Within r2SCAN with semicore states, an O atom (bonded to 1 In and 2 Ga at 1.85 to 2.12 Å) in amorphous InGaZnO4 of low density (4.75 g/cm³) (defect-free, quenched sample 4) (remark: such values missed their lab check; a learned potential made the glass) is found to have a ¹⁷O quadrupole coupling C_Q (eQV_zz/h) of 5.50 MHz.